{"formula": "GaN (gallium nitride)", "case": "scandium-fluorine pair (Sc_{Ga}–F_{i}), defect charge of -1", "xc": "r²SCAN", "remark": "such values missed their lab check", "N 1s initial-state CLS (binding-energy scale, perfect-crystal reference) of one atom at a distance of 2.0 Å from the defect centre [eV]": -1.06, "initial-state N 1s core-level binding-energy shift relative to the perfect crystal, averaged over 2 atoms 2.1 Å from the defect center [eV]": -1.19, "initial-state N 1s core-level binding-energy shift relative to the perfect crystal (single atom 3.0 Å from the defect center, lower value of the 2 inequivalent sites at that distance) [eV]": -0.75, "N 1s BE(defective) − BE(pristine), initial state only, 2-atom mean for the higher-valued of 2 kinds of site at 3.0 Å from the defect centre [eV]": -0.69, "N 1s initial-state CLS (binding-energy scale, perfect-crystal reference) of one atom at a distance of 3.1 Å from the defect centre [eV]": -0.87, "N 1s initial-state CLS (binding-energy scale, perfect-crystal reference) of one atom at a distance of 3.7 Å from the defect centre [eV]": -0.21}
{"formula": "Hf (hafnium)", "sg": "P63/mmc, No. 194", "case": "substitutional germanium impurity (Ge_{Hf})", "xc": "PBEsol on r2SCAN geometries", "remark": "not checked against measurements", "Ge defect formation energy (reference: elemental bulk Ge) [eV]": -0.83}
{"formula": "reaction Rh(EtCp)(cod)* → Rh(cod)* + (EtCp)* on Rh(111) precovered with 10.2 H per nm²", "case": "1.57 nm² cell, cod: 1,5-cyclooctadiene", "xc": "r2SCAN+rVV10//rev-vdW-DF2", "remark": "the same calculation in rev-vdW-DF2 missed its lab check on clean surfaces' barriers; the path may rise further; only an estimate, as no saddle converged; the slab's lower magnetic state isn't used", "activation energy from the adsorbed reactant [eV]": 0.39}
{"formula": "amorphous InGaZnO4 with a surface OH density of 6.9 nm⁻²", "case": "surface O atom (bonded to Ga and In, and to In of the adsorbate; 2.0 Å below the adsorbate-free surface's top heavy atom; one of 2 alike) beside the adsorbed product of the step O-InCl2* + H2O → O-InCl(OH)* + HCl (earlier: InCl3 monomer binds at O-H and loses Cl as HCl), coverage = 0.86/nm2", "xc": "PBEsol ΔSCF on r2SCAN+rVV10 geometries", "remark": "its lab check passed, but had no case like this; one small patch, and a learned potential made the glass; the surface is metastable, as it has a lower form; the product may have lower forms", "binding energy E_b of the oxygen 1s level with respect to the vacuum level of the surface without adsorbates (calibrated to one measured line) [eV]": 535.08, "O 1s relative binding energy (substrate line set to zero) [eV]": 0.44}
{"formula": "Ni at the Σ3 (111)[1-10] symmetric tilt grain boundary (coherent twin) in fcc Cu", "case": "substituting for Cu, 1.51 solute atoms per nm²", "xc": "r2SCAN + Landauer transport", "remark": "this method missed its lab check on pure metals' clean boundaries; the solute hardly binds there; the solute's site lies off the boundary plane; may not be converged", "increase in resistance-area product over the clean boundary [fΩ m²]": 0.0388, "areal resistance [fΩ m²]": 0.0639, "average probability of electron reflection [%]": 6.66, "Landauer G/A [×10¹⁵ S/m²]": 1.042}
{"formula": "a-Ru54Si36O10", "case": "generated by the melt-quench method, ionic motion neglected", "xc": "PBEsol + Kubo-Greenwood", "remark": "the same calculation in r2SCAN missed its lab check on glasses; its elements have begun to separate, so it may depend on the cell's size; a learned potential made the glass", "ρ_res [uOhm cm]": 241}
{"formula": "polar Pca2₁ phase of ZrO2 with 3.12 cat.% Sr and 3.12 cat.% W", "case": "fully relaxed, one Zr30SrWO64 SQS, uniform shift-across (SA) switching path through Pbcm, O passing through the cation planes", "xc": "PBEsol", "remark": "the same calculation in r2SCAN+rVV10 missed its lab check; real films switch at far lower fields", "intrinsic coercive field from max. dE/dP along the path, forward switching [MV/cm]": 14.8, "E_c,int from the path's maximum slope, backward direction [MV/cm]": 16.1}
{"formula": "thermal atomic layer deposition of Mo on Mo(110) from MoOCl4 and Zn(C2H5)2, with MoOCl4 dosed first", "case": "doses: 10 Pa for 2 s then 100 Pa for 10 s, with 5 s purges", "xc": "a mean-field microkinetic model on optB88-vdW//rev-vdW-DF2 (worse than guessing on published processes)", "remark": "this model missed its lab check; saturation is unsure, as dense layers rebuild the surface; no growth of Mo, with solid C favoured; that may be false, as this functional puts deposition too far uphill", "net growth per cycle of molybdenum at a deposition temperature of 200 °C [atoms/nm²]": 0.00}
{"formula": "SiC (silicon carbide)", "sg": "P63mc, No. 186", "case": "B interstitial at the C-core 30° basal Shockley partial dislocation, 4H polytype, Burgers vector 1/3⟨1-100⟩, line along ⟨11-20⟩, glide plane (0001), core structure: glide set, with its core atoms paired along the line, one defect per 12.3 Å of line", "xc": "r²SCAN", "remark": "not checked against measurements", "core-site defect level (+1/-1) above bulk E_v [eV]": 1.66, "Fermi level above the bulk VBM at which the defect in the bulk changes between charge states +3 and +2 [eV]": 0.56, "Fermi level above the bulk VBM at which the defect in the bulk changes between charge states +2 and +1 [eV]": 1.12, "Fermi level above the bulk VBM at which the defect in the bulk changes between charge states +1 and -1 [eV]": 2.16}
{"formula": "amorphous In-Ga-Zn oxide (In:Ga:Zn = 5:1:6)", "case": "In atom (with a share of the trapped electrons; neighbours O at 2.10, 2.29 and 2.31 Å; nearest metal In at 3.26 Å; 1.68 Å from the defect) at an O vacancy with one H 3.2 Å away (charge -1; as H on metal; the missing O was bonded to 1 In, 1 Ga and 1 Zn; the metals nearest to the vacant site are In at 1.7 Å, In at 2.0 Å, In at 2.3 Å, Zn at 2.3 Å and Zn at 3.7 Å)", "xc": "LAK on r2SCAN geometries", "remark": "such values missed their lab check, which had only other elements; a learned potential made the glass; the structure isn't a minimum in HSE06; metals trap two of the electrons, and in HSE06 such forms are almost never as stable as charge +1", "quadrupole coupling constant C_Q of ¹¹⁵In [MHz]": -272, "η (EFG)": 0.73}
{"formula": "fluorinated rutile SnO2 (110) facet with 9.3 × 10¹⁴ F atoms/cm²", "case": "reaction Sn* + 4 F* + 4 SiBr4(g) → Sn vacancy + SnBr4(g) + 4 SiFBr3(g) at a top Sn atom (originally bonded to 5 O and 1 F), in-plane supercell area: 1.29 nm2", "xc": "r2SCAN+rVV10", "remark": "this method missed its lab check on which materials etch; sensitive to the slab's thickness", "net reaction energy per atom removed [eV]": 1.60}
{"formula": "amorphous indium-zinc oxide (1:1 In:Zn)", "case": "Zn atom (bonded to 5 O at 1.99 to 2.36 Å), quenched, defect-free, sample ID 5", "xc": "LAK on r2SCAN geometries", "remark": "such values missed their lab check; a learned potential made the glass", "⁶⁷Zn quadrupole coupling C_Q (eQV_zz/h) [MHz]": 20.8}